Simulation summary

tetragonal Ca<sub>2</sub>NiO<sub>4</sub> (I4/mmm) by DFT (r2SCAN) → total magnetic moment per atom 0.03 Bohr magnetons per atom
trigonal NiTcO<sub>3</sub> (P-31c) by r2SCAN+U → total magnetic moment per atom 0.00 Bohr magnetons per atom